Simulation summary

| formula | space group | system | theory | DOS near E_F (about ±0.2 eV) [states/eV per atom] |
|---|---|---|---|---|
| Pt2AgZn | P4/mmm | (110) surface, 6.1 Å film | DFT (r2SCAN) | 0.516 |